WO3 glass, reaction W-O + HF → W-F + H-O of one molecule with one W-O bond, at one 1.71 Å bond picked for a low transition state, with the attacked W bonded to 5 O, and the leaving O to 1 W / r²SCAN+rVV10 (remark: a learned potential made the glass; its cells are open ones, with large voids) / zero-point correction to the energy of the molecule beside the bond before it reacts (relative to the free gas and the empty glass): 0.06 eV